First-principles data

PBEsol (partly with r2SCAN force constants) + T-matrix and Boltzmann transport run on zincblende SiC, platinum atom occupying a carbon lattice site, charge state +2, free-carrier scattering neglected (remark: the same calculation in r2SCAN missed its lab check on dopants that give free carriers; the defect's scattering is probably a little low; from a small supercell, whose images affect the defect strongly) finished: threshold defect concentration (lowering the lattice thermal conductivity at 300 K by 10%) = 3.1e+18 cm⁻³, threshold defect concentration (lowering the lattice thermal conductivity at 300 K by 50%) = 4.2e+19 cm⁻³